Computed values

CeS2I2 in P-1
functional: r²SCAN+rVV10
hole mass along an axis tilted 6° from [1−1−1]: 2.1 m₀
hole mass along an axis tilted 11° from [1−11]: 4.9 m₀
hole mass along an axis tilted 13° from [11−1]: 34 m₀

monoclinic calcium lanthanum silver telluride CaLaAgTe3 in No. 11
functional: r²SCAN+rVV10
hole mass along the b-axis: 0.24 m₀
hole mass 5° off the a-axis: 1.9 m₀
hole eff. mass (5° from ab-plane normal): 16 m₀

orthorhombic barium tungsten nitride Ba3WN4 in No. 31
functional: r²SCAN
hole mass along the b-axis: 1.2 m₀
a-axis hole mass mh,a: 1.4 m₀
hole effective mass along the c axis: 2.5 m₀

monoclinic cobalt vanadium oxide CoVO4 in No. 12
functional: r²SCAN+U
effective hole mass along a direction tilted 9° from the normal to the b–c plane: 2.7 m₀
hole mass along the b-axis: 4.2 m₀
effective mass of holes at 9° to the c-axis: 5.7 m₀

monoclinic V2O3(SeO3)2 in No. 14
functional: r²SCAN
hole eff. mass (10° from ab-plane normal): 1.7 m₀
hole mass along the b-axis: 4.8 m₀
hole mass 10° off the a-axis: 12 m₀

tetragonal RbPaSeS2 in No. 123
functional: r²SCAN+rVV10
ab-plane hole mass: 0.88 m₀
hole effective mass along the c axis: 0.33 m₀

trigonal cesium thallium bromide CsTl3Br8 in No. 164
functional: r²SCAN+rVV10
ab-plane hole mass: 7.2 m₀
hole effective mass along the c axis: 8.0 m₀

monoclinic sodium cerium manganese selenide Na2CeMnSe4 in No. 10
functional: r²SCAN
hole mass along the b-axis: 0.71 m₀
[101] hole mass: 1.1 m₀

monoclinic silver lead chloride AgPb5Cl12 in No. 12
functional: r²SCAN+rVV10
hole mass 3° off the a-axis: 20 m₀

monoclinic Pb2Mo(PO4)(P2O7) in No. 14
functional: r²SCAN+U
hole mass along the b-axis: 6.6 m₀
a-axis hole mass mh,a: 9.3 m₀

rhombohedral Na8GeSi6O18 in No. 166
functional: r²SCAN
ab-plane hole mass: 8.2 m₀
hole effective mass along the c axis: 14 m₀

triclinic barium strontium cobalt oxide BaSr3Co4O12 in No. 1
functional: r²SCAN+U
effective hole mass along a direction 13 degrees from the crystallographic b axis: 2.8 m₀
effective hole mass along a direction tilted 2° from the normal to the b–c plane: 4.6 m₀
hole eff. mass (13° from ab-plane normal): 12 m₀

trigonal Er2H2IBr3 in No. 156
functional: r²SCAN+rVV10
ab-plane hole mass: 1.2 m₀

monoclinic strontium iron chromium oxide SrFeCr2O8 in No. 12
functional: r²SCAN+U
hole mass along the b-axis: 2.4 m₀
hole mass 9° off the a-axis: 43 m₀

Sr4CoNbO8 in Cmmm
functional: r²SCAN+U
a-axis hole mass mh,a: 0.99 m₀
hole mass along the b-axis: 1.9 m₀
hole effective mass along the c axis: 21 m₀

rhombohedral lithium titanium phosphate (LiTi2(PO4)3) in No. 167
functional: r²SCAN
ab-plane hole mass: 1.5 m₀
hole effective mass along the c axis: 7.1 m₀

Tl2TeSe4 in C2/m
functional: r²SCAN+rVV10
effective mass of holes at 2° to the c-axis: 0.21 m₀
effective hole mass along a direction tilted 2° from the normal to the b–c plane: 1.1 m₀
hole mass along the b-axis: 1.8 m₀

monoclinic C10H16O4 in No. 4
functional: r²SCAN+rVV10
hole mass along the b-axis: 6.6 m₀
hole mass along an axis tilted 9° from [101]: 12 m₀
hole mass along an axis tilted 2° from [10−1]: 40 m₀

Cu3(AsO4)2 in P-1
functional: r²SCAN
hole mass 8° off the a-axis: 2.1 m₀
effective hole mass along a direction 14 degrees from the crystallographic b axis: 9.5 m₀
hole eff. mass (4° from ab-plane normal): 46 m₀

monoclinic N2TeS2 in No. 12
functional: r²SCAN+rVV10
hole mass along the b-axis: 0.70 m₀
a-axis hole mass mh,a: 0.71 m₀

triclinic rubidium silver chromium chloride RbAg2CrCl8 in No. 2
functional: r²SCAN+U+rVV10
hole mass along an axis tilted 12° from [10−1]: 1.8 m₀
hole effective mass at 13° from the normal to the ac plane: 6.2 m₀
hole mass along an axis tilted 20° from [101]: 49 m₀

monoclinic FrSbCl4 in No. 12
functional: r²SCAN+rVV10
hole mass along the b-axis: 0.99 m₀
hole mass 4° off the a-axis: 19 m₀

trigonal strontium calcium chloride SrCa2Cl6 in No. 162
functional: r²SCAN+rVV10
ab-plane hole mass: 9.7 m₀
hole effective mass along the c axis: 1.2 m₀

tetragonal potassium protactinium niobium oxide K2PaNbO6 in No. 99
functional: r²SCAN
ab-plane hole mass: 1.8 m₀

ScCrCl6 in C2
functional: r²SCAN+U+rVV10
hole mass along an axis tilted 6° from [101]: 2.7 m₀
hole mass along the b-axis: 4.8 m₀
hole mass along an axis tilted 6° from [10−1]: 7.9 m₀

CsRbMgF4 in I4mm
functional: r²SCAN
ab-plane hole mass: 2.0 m₀
hole effective mass along the c axis: 45 m₀

monoclinic RbS2IO8 in No. 12
functional: r²SCAN
hole mass along the b-axis: 3.0 m₀
hole eff. mass (10° from ab-plane normal): 29 m₀

orthorhombic Cd2OS in No. 62
functional: r²SCAN
hole mass along the b-axis: 0.27 m₀
hole effective mass along the c axis: 3.6 m₀
a-axis hole mass mh,a: 30 m₀

trigonal silver magnesium fluoride AgMgF6 in No. 163
functional: r²SCAN
ab-plane hole mass: 22 m₀
hole effective mass along the c axis: 39 m₀

orthorhombic tantalum pentoxide (Ta2O5) in No. 55
functional: r²SCAN
hole effective mass along the c axis: 3.2 m₀
hole mass along the b-axis: 5.5 m₀
a-axis hole mass mh,a: 27 m₀

GaAm2SbO7 in Imma
functional: r²SCAN
hole mass along the b-axis: 1.6 m₀
hole effective mass along the c axis: 8.1 m₀
a-axis hole mass mh,a: 14 m₀

monoclinic potassium calcium chloride K2CaCl6 in No. 12
functional: r²SCAN+rVV10
hole mass along the b-axis: 5.0 m₀
hole eff. mass (11° from ab-plane normal): 6.6 m₀
hole mass 11° off the a-axis: 12 m₀